tetragonal (P42/nmc) ZrO2 with Ga on 3.12% of the cation sites and F on 1.56% of the anion sites, stress-free, one quasi-random Zr31GaO63F cell | r2SCAN+rVV10 | effective coordination number of Ga 4.0 | mean interatomic distance from Ga to its bonded neighbors 1.890 Å | effective coordination number of Zr 6.6 | mean interatomic distance from Zr to its bonded neighbors 2.149 Å | effective coordination number of O 3.2 | mean interatomic distance from O to its bonded neighbors 2.139 Å
gas-phase dissociative electron attachment e⁻ + Si(OMe)3(OEt) → Si(OMe)2(OEt)⁻ + OCH3 | PBE0-D3(BJ)//ωB97X-D3(BJ) (remark: not checked against measurements) | thermodynamic threshold (T = 0 K) 3.71 eV
bare (-111)-oriented monoclinic HfO2 surface, ordered monolayer of the phosphonic acid C11H25O3P (R-PO(OH)2 → RPO3H* + H*, R = undecyl, H* on a surface anion), 1-molecule cell, 2.29 molecules/nm² | optB88-vdW on rev-vdW-DF2 geometries (remark: not checked against measurements; protons moved, so the layer isn't quite the equation's product) | average reaction energy per adsorbate (uncoated surface and gas as reference, negative = favourable) -4.75 eV
amorphous InGaZnO4 of low density (4.75 g/cm³), O atom (bonded to 3 In; 3.56 Å from the defect) at interstitial H (charge +1; as a hydroxyl; nearest metals Zn at 2.4 Å, Zn at 2.4 Å, Ga at 2.7 Å, In at 2.9 Å and Zn at 3.4 Å) | LAK on r2SCAN geometries (remark: such values missed their lab check; a learned potential made the glass) | ¹⁷O quadrupole coupling C_Q (eQV_zz/h) 4.32 MHz
monoclinic ZrO2 (P21/c, monoclinic), Sn-on-Zr substitution, charge +1, spin 1/2, about C1 symmetry, nucleus: Zr with 7 O at 2.04 to 2.25 Å, 2.22 Å from the atom with the most spin | HSE06 hybrid DFT (remark: the isotropic part lacks core polarization) | ⁹¹Zr anisotropic hyperfine coupling constant b (A∥ = a + 2b) 0.49 MHz
Ru(0001)-(2×2) with 0.25 ML of O in hcp sites, surface Ru atom (bonded to 9 Ru, and to N of the adsorbate; 1.2 Å below the adsorbate-free surface's top heavy atom) beside reacted N2O (split into N2 (on Ru) and O (on Ru)), surface coverage 0.99 nm⁻² | r2SCAN ΔSCF on r2SCAN+rVV10 geometries (remark: other products may be lower) | binding energy of the Ru 3d5/2 photoemission line (zero at the Fermi level, calibrated using one measured line) 279.81 eV | ΔBE(Ru 3d5/2) vs. the substrate peak -0.18 eV | Ru 3d5/2 XPS shift due to initial-state effects, measured from the substrate's own peak -0.23 eV | relaxation contribution to the Ru 3d5/2 chemical shift with respect to the substrate peak 0.05 eV
gaseous GeMe2Cl, name: chlorodimethylgermanium | B2GP-PLYP-D3(BJ)//ωB97X-D3(BJ) (remark: not checked against measurements) | vertical ionisation energy (VIE) 7.97 eV | adiabatic ionisation potential (AIP) 6.89 eV | electron affinity (vertical) 1.15 eV | adiabatic electron affinity (AEA) 1.98 eV | negative-ion vertical detachment energy 2.58 eV
bare Si(001) slab with the (2×1) reconstruction, band of the rock of SiH3 bonded to C (the higher in wavenumber of 2 such; 2 modes per cell) at the reacting site after the step SiH4(g) → SiH3* + H* (at the two atoms of one dimer (bare Si and bare C)), slab model with a cell area of 2.4 nm² | r2SCAN+rVV10 (remark: the structure has an imaginary mode, so may not be a minimum; the product may have lower forms) | lowest harmonic normal-mode frequency within the band 680 cm⁻¹ | max. harmonic freq. in the band 715 cm⁻¹
amorphous SiO2 surface with an OH density of 4.1 nm⁻², reaction O-H* + AlMe2(OiPr) → O-AlMe2* + iPrOH (AlMe2(OiPr) = isopropoxodimethylaluminium) at a full inhibitor layer of bis(dimethylamino)dimethylsilane (bound by SiMe2(NMe2)2 + H* → SiC4H12N* + C2H7N; 2.1 per nm²), less one molecule per cell,, 1.45 nm² periodic slab model | ωB97M-V//r2SCAN+rVV10 (remark: not checked against measurements; one patch of a glass that a learned potential made; the reference layer relaxed to a lower form; the slab has a lower form) | energy of the transition state with respect to the separated reactants -0.84 eV | barrier height measured from the adsorbed state 0.75 eV | reaction energy to the adsorbed products, relative to the separated reactants -1.81 eV | overall energy change of reaction from isolated reactants to isolated products -0.38 eV
an extra Ca atom in amorphous Si3N4, charge 0, mean over cells | r2SCAN meta-GGA (remark: not checked against measurements; a learned potential made the glass; the guest binds to a flaw of the glass in some cells; an electronic state is unsure; a lower path may be missing) | Em for migration 10 Å away from the lowest-energy site 5.19 eV
YMgCu4 (F-43m), r2SCAN structure | HSE06 hybrid DFT | vF (Fermi-surface average) 7.04 ×10⁵ m/s
vacant O site near the junction of SiO2 with the (001) surface of Si, 0.0 Å into the Si from interface 1, total charge 0, reaction: Si-Si + H2 → Si-H + H-Si | RPBE (remark: one path at one site in one model; the products have a lower arrangement; not checked against measurements) | energy of the final state with respect to the neutral site plus free H2 1.01 eV